{"compound": "Mg5Y3", "space_group": "Cmmm", "system": "lithium-for-magnesium substitution (Li_Mg) (site 3 of 3), site fraction 1/20", "method": "SG4", "remark": "doubtful: it includes the strain energy of another functional's geometry", "substitution energy [eV]": 0.42}
{"compound": "Ag2GeS2Se(110)", "space_group": "Cmc21", "system": "12.0 Å slab", "method": "HSE12s", "calculated band gap [eV]": 2.20}
{"compound": "Sc4GaC2Sb(11-20)", "space_group": "P-6m2", "system": "8.3 Å slab", "method": "GGA-PBEsol", "surface energy [J/m2]": 1.45}
{"compound": "Pb7S3Se4", "space_group": "Cm", "system": "neutral selenium-on-sulfur antisite defect (Se_S) (site 2 of 3), 42-atom host supercell", "method": "HSE", "calculated widest gap near the Fermi level [eV]": 0.780, "calculated gap between filled and empty levels [eV]": 0.780}
{"compound": "1T-TaS2", "system": "antimony-for-tantalum substitution (Sb_Ta), site fraction 1/9", "method": "PET-OMat-S (machine-learned potential)", "remark": "doubtful: it includes the strain energy of another functional's geometry", "substitution energy [eV]": 2.95}
{"compound": "Y2Pt6P", "space_group": "C2/m", "system": "S substituting for P, 16.7% S", "method": "GGA-PBEsol", "density of states within about 0.4 eV of the Fermi level [states/eV per atom]": 0.395}
{"compound": "ferroelectric LiNbO3", "space_group": "R3c", "system": "As substituting for Li, 1 in 8", "method": "r²SCAN", "remark": "doubtful: the moment doesn't fit the electron count, so bands are partly filled on this k-mesh", "net spin moment of the cell [μB]": 0.741, "largest spin moment on one atom [μB]": 0.129}
{"compound": "Ca2PdIn", "space_group": "P4/mmm", "system": "Hg substituting for In, 1 in 8", "method": "r2SCAN+SOC", "remark": "doubtful: it includes the strain energy of another functional's geometry", "substitution energy [eV]": -0.23}